First-principles data

When Ni<sub>4</sub>RhCu<sub>4</sub> (I4/mmm, no. 139) is calculated with DFT (r2SCAN), the reflectivity at 450 nm is 59 %, the reflectivity at 550 nm is 64 %, the reflectivity at 633 nm is 69 % and the reflectivity at 650 nm is 70 %.